| Compound | Case | Method | Remark | Ni 2p3/2 chemical shift referenced to the substrate's own Ni 2p3/2 line [eV] |
|---|---|---|---|---|
| pristine (010) facet of Pnma NiSi (smallest lattice constant b) | surface Ni atom (bonded to 6 Si, and to Mo of the adsorbate; 1.3 Å below the adsorbate-free surface's top heavy atom) beside intact adsorbed MoO2Cl2, adsorbed at a surface density of 0.89 × 10¹⁴ per cm² | PBEsol ΔSCF on r²SCAN+rVV10 geometries | its lab check passed, but had no case like this; the thin slab distorts; the surface is metastable, as it has a lower form | -0.20 |